DFT results

[PBE+D3(BJ)] InAlBi2 (F-43m): formation energy = 0.13 eV per atom